DFT results

Q: What does r2SCAN give for Hf6O16SnZr in P-42m?
A: The cell volume per atom is 14.0 Å3/atom.

Q: What does r2SCAN give for BeCsP in P6_3/mmc?
A: The E_form is -0.46 eV atom⁻¹.

Task: estimate the r2SCAN with hybrid band edges result for the interface between amorphous Si0.8Sc0.2O1.38N0.35 and 4H-SiC (remark: a learned potential made the glass; this method failed a lab check: barrier for electrons).
Answer: conduction band offset (Si0.8Sc0.2O1.38N0.35 relative to 4H-SiC) 2.18 eV

Q: What does r2SCAN+rVV10 with HSE06 band edges give for Pnma CaSc2O4(100) on P42/nmc HfO2(101)?
A: The valence band offset ΔEv (positive if lower in HfO2) is 1.42 eV and the conduction band offset ΔEc (positive if lower in HfO2) is 0.310 eV.

Task: estimate the r2SCAN+rVV10 result for Pt3Te4 (0001) (R-3m)/KH (110) (Fm-3m), lattice match 2 (remark: this method failed a lab check: work of separation).
Answer: work of separation (WoS) 0.302 J/m^2

Q: What does r2SCAN+rVV10 give for NbN (10-10) (P-6m2)/Li2Se (111) (Fm-3m), lattice match 2 (remark: this method failed a lab check: work of separation)?
A: The work of separation (WoS) is 0.461 J/m^2.

Q: What does r2SCAN+rVV10 give for TiSi (001) (Pnma)/BiOF (001) (P4/nmm) (remark: this method failed a lab check: work of separation)?
A: The work of separation (WoS) is 1.14 J/m^2.

Task: estimate the r2SCAN+rVV10 with HSE06 band edges result for LaInO3 (100) (Pnma) covered by Co2FeAl (110) (Fm-3m) (remark: this method failed a lab check: a barrier's change between two metals on one substrate).
Answer: Schottky barrier Φn 1.16 eV and Schottky barrier Φp 3.19 eV

Q: What does r2SCAN+rVV10 give for Fm-3m TaC(100) on R-3c Al2O3(01-12)?
A: The minimum interfacial distance is 2.26 angstrom and the interface dipole potential step ΔV is 0.0347 eV.

Q: What does r2SCAN+rVV10 give for KY4CoNi2C9 in Pmn21 (partner: Mg(0001))?
A: The r2SCAN+rVV10 work of adhesion Wad with Mg(0001) is 0.41 J/m^2, the wetting ratio with the magnesium (0001) surface calculated using r2SCAN with the rVV10 van der Waals correction is 0.29 and the r2SCAN+rVV10 interfacial energy with Mg(0001) is 0.66 J/m^2.

Q: What does r2SCAN+rVV10 with HSE06 band edges give for Fm-3m KI(100) on Pnma GeSe(001)?
A: The valence band offset ΔEv (positive if lower in GeSe) is -1.45 eV and the conduction band offset ΔEc (positive if lower in GeSe) is 1.93 eV.

Q: What does r2SCAN+rVV10 give for F-43m CuI(110) on Pn-3m Cu2O(110)?
A: The minimum interfacial distance is 1.94 angstrom.